First-principles data

* amorphous In-Ga-Zn oxide (In:Ga:Zn = 1:3:2), Zn atom (bonded to 5 O; 3.61 Å from the defect) at interstitial H (charge -1; as a hydroxyl; nearest metals Zn at 2.3 Å, Zn at 2.4 Å, Ga at 2.6 Å, In at 2.6 Å and In at 3.0 Å): r2SCAN (remark: such values missed their lab check; a learned potential made the glass; metals trap two of the electrons, and in HSE06 such forms are almost never as stable as charge +1; the sign means little, as η is near 1) quadrupole coupling C_Q of ⁶⁷Zn 10.7 MHz, field-gradient asymmetry η 0.93
* As vacancy near the interface of In0.5Ga0.5As strained in-plane to the InP(001) lattice, In0.5Ga0.5As side of interface 1, d = 0.8 Å, NN = 1 Ga + 3 In: HSE06 (remark: one site in one model; one charge is only metastable; this method missed its lab check) transition level above valence band of In0.5Ga0.5As (+3/+2) -0.04 eV, transition level below conduction band of In0.5Ga0.5As (+3/+2) 0.55 eV, transition level above valence band of InP (+3/+2) 0.43 eV, transition level below conduction band of InP (+3/+2) 0.89 eV, transition level above valence band of In0.5Ga0.5As (+3/+1) -0.27 eV, transition level below conduction band of In0.5Ga0.5As (+3/+1) 0.78 eV
* amorphous InGaZnO4, reaction Ga-O + CH3OH → Ga-OCH3 + H-O of one molecule with one Ga-O bond, at one 1.91 Å bond picked for a low transition state, with the attacked Ga bonded to 5 O, and the leaving O to 2 Ga and 1 In at angles of 104° and 105° to the bond: r2SCAN on r2SCAN+rVV10 geometries (remark: not checked against measurements; a learned potential made the glass; other bonds change too; the search is unsure in glasses with a metal) energy of the molecule beside the bond before it reacts (relative to the free gas and the empty glass) 0.92 eV
* otherwise hydrogen-covered germanium (110) surface, reaction PCl3(g) → PCl2* + Cl* (dissociative adsorption) at two bonded surface atoms (bare Ge and bare Ge), slab model with a 1.36 nm² lateral cell: HSE06-D3(BJ)//r2SCAN+rVV10 (remark: not checked against measurements) adsorption energy before reaction (negative if bound) -0.75 eV, reaction energy (from the separated reactants to the product) -2.50 eV
* Rh(100) with adsorbed cyclo-C(CHCHO)CHCHCHCH: detailed balance with unit sticking on optB88-vdW//rev-vdW-DF2 (remark: the same calculation in rev-vdW-DF2 missed its lab check on binding energies) log10 of the desorption rate constant in s⁻¹ (200 °C) -30.0, log10 of the desorption rate constant in s⁻¹ (300 °C) -21.3, log10 of the desorption rate constant in s⁻¹ (400 °C) -15.2
* alpha-Al2O3 (space group R-3c), F on O's site next to Ga on Al's site, charge 0, spin 1/2, about C1 symmetry, nucleus: O with 3 Al at 1.85 to 1.98 Å and 1 Ga at 2.02 Å, 2.02 Å from the atom with the most spin: HSE06 (remark: this charge is never the stable one) isotropic ¹⁷O hyperfine coupling a -14.6 MHz, axial ¹⁷O hyperfine coupling b (A∥ = a + 2b) -2.48 MHz, quadrupole coupling eQVzz/h of ¹⁷O 2.29 MHz, field-gradient asymmetry η 0.62, net spin on the atom (in its Voronoi cell) 0.013 electrons, net s spin on the atom (in its PAW sphere) 0.002 electrons
* vacuum-separated HfO2 (112) slab containing 8 cation planes and constructed from the tetragonal structure (space group P42/nmc), planes indexed using lattice constants 3.6, 3.6, 5.2 Å, after adsorption of 1 H2O on each face of the 36 Å² cell: r2SCAN+rVV10 (remark: this method missed its lab check; the bare film is only metastable; it may have no barrier to the lower form; only metastable) energy change from the bare film (per H2O taken up, negative if favorable) -2.716 eV
* low-cristobalite SiO2(101) carrying 4.9 single (Q³) SiOH groups per 100 Å², reaction O-Zr(NEtMe)3* + H2 → O-ZrH(NEtMe)2* + HNEtMe (co-reactant's ligand exchange; following O-H* + Zr(NEtMe)4 → O-Zr(NEtMe)3* + HNEtMe; the grafted Zr is bonded to one O and one OH of the surface), simulation box cross-sectional area: 1.63 nm2: HSE06-D3(BJ)//r2SCAN+rVV10 computed gap of the thin slab with its surface states (before the step) 4.36 eV, highest occupied level of the slab (before the step, relative to vacuum) -5.38 eV, lowest unoccupied level of the slab (before the step, relative to vacuum) -1.03 eV, computed gap of the thin slab with its surface states (at the transition state) 4.49 eV, computed gap of the thin slab with its surface states (after the step, with any gaseous product gone) 4.78 eV, highest occupied level of the slab (after the step, with any gaseous product gone, relative to vacuum) -5.81 eV
* single water molecule incorporated molecularly or as two hydroxyl groups in amorphous indium gallium zinc oxide (In:Ga:Zn = 2:1:2), at a site beside a void where it rests at charge 0 as two hydroxyls, with O bonded to Ga at 1.85 Å, Zn at 1.97 Å, and O bonded to Zn at 2.01 Å, In at 2.13 Å, Fermi level at the conduction band minimum, against water vapour: HSE06 (remark: a learned potential made the glass; not checked against measurements, and a related check on crystals missed; without dispersion; one site in one model) formation energy (charge 0) -0.81 eV
* GaN, O_N-Mn_Ga, charge +1, spin 2, about Cs symmetry, nucleus: Ga with 4 N at 1.94 to 1.98 Å, 3.13 Å from the atom with the most spin, mean of 2 alike: HSE06 (remark: the isotropic part lacks core polarization) principal ⁶⁹Ga hyperfine value (smallest in size) 8.16 MHz, principal ⁶⁹Ga hyperfine value (middle in size) 8.46 MHz, principal ⁶⁹Ga hyperfine value (largest in size) 10.2 MHz
* interstitial molecular O2 in amorphous indium gallium oxide (In:Ga = 1:5), averaged over sites neighbouring voids: HISS (remark: a learned potential made the glass; not checked against measurements, and a related check on crystals missed) effective correlation energy U 0.45 eV
* quartz-type GeO2, F_O-F_O, charge -1, spin 1/2, about C1 symmetry, nucleus: O with 2 Ge at 1.72 to 1.81 Å, 3.96 Å from the atom with the most spin: DD-PBE0 on HSE06 geometries (remark: this charge is never the stable one) isotropic ¹⁷O hyperfine coupling a -99.6 MHz, axial ¹⁷O hyperfine coupling b (A∥ = a + 2b) -8.64 MHz, quadrupole coupling eQVzz/h of ¹⁷O -7.66 MHz, net spin on the atom (in its Voronoi cell) 0.060 electrons
* Si(OEt)4 adsorbed on fluorinated bixbyite In2O3(111), with 3.4 bridging F per nm², coverage 0.56 per nm², intact: r2SCAN+rVV10 (remark: a bond of the surface opens) net Bader charge on the adsorbate 0.17 e, vacuum level shift on adsorption -0.80 eV
* bare m-ZrO2(-111) surface, ordered monolayer of the phosphonic acid C11H23O3P (R-PO(OH)2 → RPO3H* + H*, R = undec-10-enyl, H* on a surface anion), 4.51 molecules/nm², 2 per cell: rev-vdW-DF2 (remark: not checked against measurements; a proton has passed between the heads, so the equation gives their average form) reaction energy per molecule (from the uncoated surface and the gas, negative if favourable) -3.18 eV, reaction energy per area (from the uncoated surface and the gas, negative if favourable) -14.3 eV/nm²
* glassy SiO_x at x = 1.75 (Si40O70 structural model), one triplet O2 molecule: transition-state theory on PBE0-D3(BJ) on r2SCAN+rVV10 geometries (remark: not checked against measurements; the glass is a bond-switching model; the search can miss sites where the gas takes an electron or reacts; uncertain by an order of magnitude or more; a real film may be far more permeable) log10 of the permeability in mol/(m s Pa) (dilute gas, 200 °C, median over 5 cells) -25.5, log10 of the permeability in mol/(m s Pa) (dilute gas, 400 °C, median over 5 cells) -22.3, log10 of the permeability in mol/(m s Pa) (dilute gas, 900 °C, median over 5 cells) -19.1
* adsorbate-free NiAl(110), ordered monolayer of the phosphonic acid C6H2F5O3P (R-PO(OH)2 → RPO3H* + ½ H2, R = pentafluorophenyl): optB88-vdW on rev-vdW-DF2 geometries (remark: not checked against measurements; a small difference, which magnifies errors) reaction energy per added molecule (on going from 2.89 to 3.46 per nm², negative if favourable) -2.8 eV, reaction energy per added molecule (on going from 3.46 to 4.33 per nm², negative if favourable) -2.8 eV
* bare silicon (001) surface with a 2×1 reconstruction, band of the Ge-O stretch of OH bonded to Ge (one mode per cell) at the reacting site after the step H2O(g) → OH* + H* (at neighbouring atoms of two dimers in one row (bare Ge and bare Ge)), computational cell 2.4 nm² in area: r2SCAN+rVV10 (remark: not checked against measurements; the product may have lower forms) infrared intensity (per cell, field normal to the surface) 26 km/mol
* cubic ScAl3 (space group Pm-3m, no. 221), niobium atoms randomly occupying scandium lattice sites, 2.9 defects per 100 lattice sites, i.e. 12% of the Sc sublattice: PBEsol density of states at the Fermi level 0.33 states/(eV atom)
* an O vacancy near the interface of HfO2 on Ga-terminated GaAs(001), 2.3 Å into the amorphous HfO2 from interface 2, the lower cation-terminated (001) face of GaAs against HfO2, at a site bonded to 3 Hf: HSE06 (remark: one site in one model; one charge is only metastable; the defect moves or rebonds away from this site; not converged with the cell's size; a charge may be bound only by the small cell; a lower structure may be missing; this method missed its lab check) transition level above valence band of GaAs (+2/+1) 2.53 eV, transition level below conduction band of GaAs (+2/+1) -1.28 eV, transition level above valence band of amorphous HfO2 (+2/+1) 4.71 eV, transition level below conduction band of amorphous HfO2 (+2/+1) 0.84 eV
* HfO2 (polar orthorhombic Pca2₁) doped with Mg on 6.25% of the cation sublattice and charge-balanced by vacancies on 3.12% of O sites, (111) epitaxial film, 0% biaxial strain, alloy modeled by one Hf30Mg2O62 SQS: r2SCAN (remark: not checked against measurements) computed band gap (counting any defect levels) 4.37 eV
* cubic HfN (space group Fm-3m, no. 225), In hopping between interstitial positions: PBEsol on r2SCAN geometries (remark: not checked against measurements) migration barrier (in all three dimensions) 3.16 eV, solution energy at the highest saddle (against bulk In) 16.22 eV, energy of the true interstitial above the lowest form, where it takes a host atom's site 2.94 eV, migration barrier as a true interstitial, never resting on a host atom's site 0.26 eV
* solid Fe(C5H6ClO2)3 (C5H6ClO2 has SMILES CC(=O)C(Cl)=C(C)[O-]), molecular crystal, space group C2/c, 2 formula units per primitive cell: r2SCAN-D4//rev-vdW-DF2 (remark: the same calculation in rev-vdW-DF2 missed its lab check on differences between like compounds) static sublimation energy (no vibrations) 140.5 kJ/mol, sublimation enthalpy at 298 K (estimated as the static energy minus 2RT) 135.6 kJ/mol, D4 dispersion part of the static sublimation energy 88.4 kJ/mol
* Mo (space group Im-3m), Cl-N pair (Cl on Mo's site and interstitial N), 108-site supercell, 3.79 Å apart, sharing no host neighbours, N beside 6 Mo: PBEsol on rescaled r2SCAN geometries (remark: not checked against measurements; the interaction reaches far, so further shells and periodic images may matter) binding energy (positive if they attract) 0.281 eV
* hexagonal MoC (space group P-6m2, no. 187), vacancy-assisted La migration, substitutional on the Mo site, paired with V_Mo: optB86b-vdW on r2SCAN geometries (remark: not checked against measurements; the host rearranges differently round the pair and the lone vacancy) solute-vacancy binding energy (positive if they attract) 2.80 eV